HSE run on α-quartz silicon dioxide, fluorine substituting for oxygen neighboring a silicon monovacancy, charge 0, spin 1/2, about C1 symmetry, nucleus: Si with 4 O at 1.61 to 1.62 Å, 3.29 Å from the atom with the most spin (remark: the isotropic part lacks core polarization) finished: ²⁹Si HFC A_xx (principal value of smallest magnitude) = -0.22 MHz, ²⁹Si hyperfine parameter A_2 (principal values ordered by magnitude) = 1.49 MHz, largest-magnitude principal component of A(²⁹Si) = 1.63 MHz
r2SCAN+rVV10 run on nonpolar o-phase (Pbcn) HfO2 (110) film with 4 layers of metal ions and vacuum on both sides, orientation given for a 4.9 × 5.7 × 5.2 Å bulk cell, each surface carrying 3 adsorbed H2O per 39 Å² (remark: not checked against measurements) finished: E_rel w.r.t. monoclinic P21/c bulk and H2O(g) at 0 K = 42.4 meV per cation, E(parent bulk) − E(monoclinic P21/c bulk) = 120.4 meV per cation
transition-state theory on rev-vdW-DF2//r2SCAN+rVV10 run on amorphous InGaZnO4 surface with an OH density of 6.9 nm⁻², reaction O-[C3H9Si]* + MoO2Cl2 → O-MoO2Cl* + [C3H9Si]Cl at a full inhibitor layer of (dimethylamino)trimethylsilane (bound by SiMe3(NMe2) + H* → SiC3H9* + C2H7N; 3.4 per nm²), less one molecule per cell,, 1.16 nm² supercell, gas pressure 10 Pa (remark: not checked against measurements; an unconfirmed saddle; one patch of a glass that a learned potential made; other bonds change too; the slab has a lower form; with estimated vibrations) finished: log10[k(400 °C)/s⁻¹] for the adsorbed precursor state reacting = -0.6
transition-state theory on optB88-vdW//r2SCAN+rVV10 run on Ru(0001) (clean surface), RuO4 adsorbed on a full inhibitor layer of trichloro(propyl)silane (bound by Si(nPr)Cl3 → SiC3H7Cl* + 2 Cl*; 1.3 per nm²), lateral cell area: 1.57 nm² (remark: not checked against measurements; with estimated vibrations) finished: Arrhenius parameter E_a of molecular desorption at 250 °C = 4.15 eV, log10 of the first-order rate constant for molecular desorption in s⁻¹ at 150 °C = -31.7, log10 of the first-order rate constant for molecular desorption in s⁻¹ at 250 °C = -22.2, log10 of the first-order rate constant for molecular desorption in s⁻¹ at 350 °C = -15.8
r2SCAN+rVV10 run on BH3 adsorbed on Si(100)-(2×1), with one Cl on each dimer atom, coverage 0.85 per nm², intact (remark: at best metastable, as a reacted form is lower in r2SCAN+rVV10) finished: shortest B_ads–Cl_surf bond distance = 2.13 Å, largest change in d(B–H) from the free to the adsorbed molecule = 0.016 Å
scalar-relativistic r2SCAN run on isolated system of one neutral manganese atom and one neutral tantalum atom, state: lowest found, energy reference: free atoms (remark: not checked against measurements; lacks spin-orbit coupling, which matters here) finished: potential energy of interaction with the atoms 1 Å apart = 118.3 eV, potential energy of interaction with the atoms 1.1 Å apart = 67.64 eV, potential energy of interaction with the atoms 1.2 Å apart = 37.58 eV, potential energy of interaction with the atoms 1.3 Å apart = 19.69 eV, potential energy of interaction with the atoms 1.4 Å apart = 9.269 eV, potential energy of interaction with the atoms 1.5 Å apart = 3.453 eV